PET-MAD-S 1.6 (machine-learned potential) predicts that the neutral carbon vacancy (V_C) (site 1 of 3) in Zr₆C₅ (space group C2/m) (supercell size: 33 atoms, chemical potential limit: C-rich) has a defect formation energy of 2.64 eV. SCAN+rVV10 predicts that a neutral magnesium-on-lanthanum antisite (Mg_La) in double perovskite MgLa₂GeO₆ (30-atom supercell) has a net spin moment of the cell of 1 μB and a largest spin moment on one atom of 0.123 μB. HSE gives substitutional phosphorus on the nitrogen site (P_N) (site 2 of 2) in Ti₄InN₃ (space group P6₃/mmc) (4.17% P doping) a calculated gap between filled and empty levels of 0.000 eV. TPSS gives Mg₅GaSn (space group P4/mmm) (remark: doubtful) a density of states within about 0.4 eV of the Fermi level of 0.281 states/eV per atom. HSEsol gives Hf substituting for Zr (site 3 of 3) in Zr3TaWC5 (space group R3m) (1 in 12) a density of states within about 0.4 eV of the Fermi level of 0.170 states/eV per atom. HSEsol predicts that a neutral titanium-on-zinc antisite (Ti_Zn) in TiPtNiZn (space group I4̄m2) (32-atom supercell) (remark: doubtful: the average over energy may be far from the value at the Fermi level itself, and can even change the other way) has a density of states within about 0.4 eV of the Fermi level of 0.278 states/eV per atom. sX-LDA gives the ordered In₀.₄Al₀.₆Sb (010) surface (space group Imm2) (11.1 Å thick film) (remark: doubtful: it includes the strain energy of another functional's geometry) a surface energy of 0.58 J/m². r²SCAN gives Pd substituting for Ru in CsCl-type RuSi (space group Pm-3m) (1 in 16) a density of states within about 0.4 eV of the Fermi level of 0.280 states/eV per atom. GGA-PBEsol gives substitutional silver on the tin site (Ag_Sn) (3-fold site) in Sn₃O₄ (space group P2₁/c) (1 out of 12) (remark: doubtful: it includes the strain energy of another functional's geometry) a substitution energy of 3.64 eV. rVV10 predicts that W₃VS₇Te (space group P3m1) has a lattice constant a of 3.256 Å and a lattice constant c of 25.29 Å. r²SCAN gives substitutional scandium on the lead site (Sc_Pb) in tetragonal perovskite PbTiO₃ (1 out of 8) a substitution energy of -3.79 eV. r2SCAN+rVV10 gives IrAlF₆ (space group R3̄) a volume of 11.0 Å³ per atom. SOGGA gives L12 VIr₃ a density of states within about 0.4 eV of the Fermi level of 0.645 states/eV per atom. PET-MAD-S 1.6+D3(BJ) (machine-learned potential) gives YInSe₂S (space group Cm) a volume of 27.7 Å³ per atom. r2SCAN+D3(BJ) gives ThSe₂Cl₂ (space group C2/m) a volume of 29.6 Å³ per atom. HSE gives Au2CuSn (space group R3m) an energy of formation of -0.03 eV per atom. GGA-PBEsol predicts that Cr4SnS8 (space group F-43m) has a density of states within about 0.4 eV of the Fermi level of 0.318 states/eV per atom, a spin polarisation near the Fermi level of 66.41 % and a largest spin moment on one atom of 2.657 μB. OFR2 gives Zr₈Cu₂FeNi (space group P422) (remark: doubtful: it includes the strain energy of another functional's geometry) an energy of formation of -0.15 eV per atom. GGA-PBEsol gives ordered AlP₀.₄Sb₀.₆ (space group R3m) a bulk modulus of 63 GPa. r²SCAN gives substitutional indium on the gallium site (In_Ga) in GaAl₃As₃Sb (space group Amm2) (25% In doping) a calculated widest gap near the Fermi level of 0.669 eV and a calculated gap between filled and empty levels of 0.669 eV. SevenNet-0 (machine-learned potential) gives a neutral In vacancy (next to 3 P and 1 Sb) in In2Ga4P3Sb3 (space group P3m1) (48-atom cell, from the pure elements) a defect formation energy of 2.08 eV. MS2 predicts that a neutral monovacancy (V_Ge) (site 2 of 2) in Ge (space group P4₂/mnm) (48-atom cell, μ_i = μ_i(pure element)) (remark: doubtful: it includes the strain energy of another functional's geometry) has a defect formation energy of 3.21 eV. r2SCAN+rVV10 gives substitutional silver on the antimony site (Ag_Sb) (site 2 of 2) in GeSb₂Te₄ (space group R3m) (1 out of 8) a calculated widest gap near the Fermi level of 0.404 eV and a calculated gap between filled and empty levels of 0.000 eV. OFR2 predicts that substitutional mercury on the aluminum site (Hg_Al) (site 4 of 6) in Al₆P₃As₂Sb (space group Cm) (1 out of 36) (remark: doubtful: the moment doesn't fit the electron count, so bands are partly filled on this k-mesh) has a net spin moment of the cell of 0.532 μB and a largest spin moment on one atom of 0.046 μB.